First-principles data

DFT-r2SCAN predicts that the La<sub>3</sub>Ti<sub>2</sub>O<sub>7</sub>(001) surface (space group I4/mmm) (top layer O, then La) has a WF of 2.26 eV.
r2SCAN with HSE06 band edges predicts that In<sub>Si</sub> in orthorhombic Ru<sub>2</sub>Si<sub>3</sub> (site 8d at 0.13 0.4 0.4) has a (0/-) charge transition level above the VBM of 0.00 eV and a (0/-) charge transition level below the CBM of 1.09 eV.
DFT-r2SCAN predicts that the FeB-type YCu(001) surface (top layer YCu, then YCu) has a WF of 3.14 eV.
DFT-HSE06 predicts that Sb on Sn's site next to a vacancy of Sn in rutile SnO2 (space group P42/mnm) (remark: Sb_Sn–v_Sn(+1) can rearrange into a lower defect; the host may rearrange around Sb_Sn–v_Sn(+1); Sb_Sn–v_Sn can rearrange into a lower defect; another spin is within 0.1 eV) has a spin magnetic moment in the +1 charge state of 0 μ_B.